## interstitial H near the interface of amorphous SiO2 on β-Ga2O3(010), 0.0 Å into the β-Ga2O3 from interface 2, bonded to 1 O at charge +1, bonded to 1 Ga at charge -1
HISS results
remark: one site in one model; the same calculation in HSE06 missed its lab check
(+1/-1) defect level above EV of β-Ga2O3: 5.04 eV